Calculations on the band of the antisymmetric C-H stretch of CH3 bonded to N (the 2nd highest in wavenumber of 3 such; 2 modes per cell) at the reacting site before the step O-H* + (O)2Hf(NEtMe)2* → (O)3Hf(NEtMe)* + HNEtMe (earlier: Hf(NEtMe)4 binds at O-H and loses NEtMe as HNEtMe, then the grafted group loses NEtMe as HNEtMe to another O-H) on OH-terminated amorphous SiO2 (4.1 OH nm⁻²) (slab model with a cell area of 1.5 nm²) with PBEsol (remark: not checked against measurements; one small patch, and a learned potential made the glass) yield an IR band intensity per simulation cell (electric field along the surface normal) of 15 km/mol.